First-principles data

Experimentally, SnO (P4/nmm) has an electron affinity of 3.8 eV (printed film about 4 nm thick, UPS). When a (110)-oriented surface of orthorhombic SnO [Cmce] (terminated by O over Sn, pattern: 1 of 2 that end so, from the bulk band edges) is calculated with r²SCAN+rVV10, the electron affinity χ is 3.4 eV.